First-principles data

With HSE06 on r2SCAN+rVV10 geometries, we obtain for 6L WSe₂ (AbA BcB AbA BcB CaC BcB) (sites labeled bottom to top, uppercase for anions and lowercase for cations) (remark: not checked against measurements) a share of the valence band maximum on layer 6 from the bottom of 8 %, a conduction band minimum relative to the vacuum above (at 0.56 of the way from Γ to K) of -3.620 eV, a share of the conduction band minimum on layer 1 from the bottom of 8 %, a share of the conduction band minimum on layer 2 from the bottom of 21 %, a share of the conduction band minimum on layer 3 from the bottom of 36 % and a share of the conduction band minimum on layer 4 from the bottom of 23 %.